DFT results

a shorted capacitor of polar (Pca21) HfO2 (001) between IrAl(110) electrodes (8 cation planes thick, CsCl-type IrAl strained to fit the film, abrupt single-domain model, polarization counted from cubic fluorite, polarized from bottom to top, with one O moved from the film's outermost layer into the electrode at the top interface, one per 79 Å², neutral cell) was studied in r2SCAN+rVV10 (remark: not checked against measurements), where its defect-induced change in total Bader electron population of the bottom electrode's host atoms equals 0.04, its defect-to-top-electrode electron transfer (Bader, electrode atoms only) equals -0.53, its net Bader charge of the moved O equals -1.38 e and its z-depth of the moved O relative to the electrode's first metal plane (positive into the electrode) equals 1.47 Å.